Calculated properties

Within r2SCAN, an O atom (bonded to 2 In and 1 Ga; 3.58 Å from the defect) at an O vacancy (charge +2; the missing O was bonded to 1 In, 1 Ga and 1 Zn; nearest metals Zn at 1.7 Å, Ga at 1.9 Å, In at 2.3 Å, Ga at 3.5 Å and Ga at 3.8 Å) in amorphous In-Ga-Zn oxide (In:Ga:Zn = 2:3:1) (remark: such values missed their lab check; a learned potential made the glass) is found to have a ¹⁷O QCC (C_Q) of 6.44 MHz and an EFG asymmetry parameter η of 0.23.

Within rev-vdW-DF2, the band of the bend of SiH bonded to three Ru (the lower in wavenumber of 2 such; one mode per cell) at the reacting site after the step SiH3(NiPr2) → SiH3* + NiPr2* on Ru(0001) (clean) (1.0 nm² supercell) (remark: such values missed their lab check in r2SCAN+rVV10; the product may have lower forms) is found to have a harmonic normal-mode frequency of 534 1/cm.

Vacancy-assisted In migration in Ru2Al3 (space group I4/mmm) (occupying the Ru lattice site, associated with a missing Ru atom) was studied in RPBE on r²SCAN geometries (remark: not checked against measurements), where its impurity–vacancy binding energy (positive if attractive) equals 0.33 eV.

interstitial Ni in amorphous As2Se3 (charge state +3, averaged over the lowest-energy site in each cell) was studied in r2SCAN (remark: this method missed its lab check; a learned potential made the glass; charge or spin leaves the guest in some cells; the guest binds to a flaw of the glass in some cells), where its shortest interatomic distance from Ni equals 2.38 angstrom.

O2(ads) on NiAl(100) with Al termination was studied in rev-vdW-DF2 (remark: some starts fell apart, so it may be short-lived), where its shortest O-Al distance (adsorbate O, surface Al) equals 1.79 angstrom and its O–O bond length in the adsorbate equals 1.48 angstrom.

Within PBEsol on HSE06 geometries, W_{Hf}–Y_{Hf} in monoclinic HfO2 (charge 0, spin 1/2, about C1 symmetry, nucleus: Hf with 7 O at 2.04 to 2.33 Å, 3.42 Å from the atom with the most spin) (remark: hardly checked against measurements for such a metal; the isotropic part lacks core polarization) is found to have a ¹⁷⁷Hf isotropic hyperfine parameter a_iso of 7.06 MHz and a ¹⁷⁷Hf anisotropic hyperfine parameter b (A∥ = a + 2b) of 0.94 MHz.

SiH2I2 adsorbed on Co/Si-terminated CoSi(100) precovered with 1.3 iPr-amd per nm² (1.56 nm² cell, iPr-amd: N,N'-diisopropylacetamidinate) was studied in RPBE//rev-vdW-DF2 (remark: the same calculation in rev-vdW-DF2 missed its lab check on clean surfaces), where its energy of adsorption (negative = exothermic) equals -0.20 eV.

Within rev-vdW-DF2//r²SCAN+rVV10, the ligand transfer F* + BCl3 → Cl* + BFCl2, which hands Cl to a top Al atom (originally bonded to 2 O and 2 F; already with 1 Cl in place of as many F) on fluorinated α-Al2O3(0001), with 10.2 F per nm² (1.37 nm² cell) (remark: not checked against measurements; the starting surface has a lower form) is found to have a ΔE_ads before reaction (negative if bound) of -0.34 eV, a ΔEr from isolated reactants to desorbed products of 0.69 eV, a reaction energy from the separated reactants to the adsorbed products, before desorption of 0.43 eV and an energy change on desorption of the gaseous product of 0.26 eV.

Within HSE06 on r²SCAN geometries, CdTe (F-43m) with Al replacing 6.25% of the Cd atoms (9.0×10²⁰ cm⁻³) (periodic dopant array, charge state q = 0, cell fixed to the undoped r2SCAN+rVV10 lattice, no SOC) (remark: this method missed its lab check; the sampled k-points may miss some valleys) is found to have an absorption-edge blueshift for the pristine host with as many added electrons and a uniform compensating background of 1.288 eV, an optical mass of the pristine host at the same free-electron density with compensating jellium of 0.354 mₑ and an unscreened free-carrier plasma energy of the undoped crystal with as many electrons and a uniform neutralising background of 1.88 eV.

Within r²SCAN+rVV10, a gain peak (mostly the Si-H stretch of SiH bonded to three Si; the higher in wavenumber of 2 such) in the infrared difference spectrum (after less before, reacting groups only, field normal to the surface, 20 cm-1 line width) of the step SiCl4(g) → SiCl3* + Cl* (at two bonded surface atoms (bare Si and bare Si)) on Si(110) slab with H atoms on the remaining surface sites (1.3 nm² supercell) (remark: not checked against measurements; the product may have lower forms) is found to have an increase in IIR per cell, reported as one line of the same peak amplitude of 1.7 km/mol.

Vanadium at the Al position in Ta2AlC (space group P63/mmc) was studied in optB86b-vdW on r²SCAN geometries, where its V site moment, m(V) equals 0 μB.

Within HISS, C_{O}–v_{O} in α-quartz SiO2 (spin state with total moment 1 μB for defect charge -1 and 0 μB for defect charge -2) is found to have a ΔQ in the one-dimensional configuration coordinate diagram (-1/-2) of 2.18 amu^½ Å and a largest atomic displacement between the -1 and -2 charge states of 0.29 angstrom.

An F atom (bonded to Mo; F-Mo 1.86 Å; one of 2 alike) of intact adsorbed MoF6 on Al(111) (clean surface) (surface concentration Γ = 0.91 nm⁻²) was studied in RPBE ΔSCF on r²SCAN+rVV10 geometries (remark: not checked against measurements; at best metastable, as a reacted form is lower; a charge-transfer final state, so the main line may lie higher), where its ΔBE(F 1s) vs. F bonded to Mo in MoF6(g) (adsorbate-free surface work function Φ added) equals -5.22 eV.

substitutional Al_Hf defect at the (010) 180° domain wall of Pca2_1 HfO2 (tetragonal pattern not reversed, polar layers in register, biaxially strained +1% across the polar axis, charge -1, defect at (0, 0, 0) of the non-polar parent's unit cell, 53 Å² of wall per defect, wall moves with O kept in its cation tetrahedron) was studied in r²SCAN+rVV10 (remark: not checked against measurements), where its Eb of the pristine domain wall (same wall area) equals 0.315 eV.

An O atom (neighbours Ga at 1.87 Å (which has 4 O), Ga at 1.99 Å (5 O), In at 2.06 Å (4 O); 3.91 Å from the defect) at an O vacancy (charge 0; the missing O was bonded to 3 Ga; nearest metals Ga at 1.4 Å, Ga at 1.9 Å, Ga at 2.3 Å, In at 3.4 Å and Ga at 3.7 Å) in amorphous indium gallium oxide with an atomic In:Ga ratio of 1:1 was studied in HSE06 on r²SCAN geometries (remark: such values missed their lab check; a learned potential made the glass), where its ¹⁷O QCC (C_Q) equals 5.47 MHz and its EFG asymmetry parameter η equals 0.35.

Within PBEsol ΔSCF on r²SCAN+rVV10 geometries, a surface In atom (bonded to 3 O, and to N of the adsorbate; 1.0 Å below the adsorbate-free surface's top heavy atom) beside the adsorbed product of the step Hf(NMe2)3* → Hf(NMe2)2* + NMe2* (earlier: Hf(NMe2)4 dissociates at its bond to NMe2) on bare a-InGaZnO4 surface (surface concentration Γ = 0.86 nm⁻²) (remark: its lab check passed, but had no case like this; one small patch, and a learned potential made the glass; the product may have lower forms) is found to have a XPS chemical shift of In 3d5/2 from the substrate component of -0.02 eV.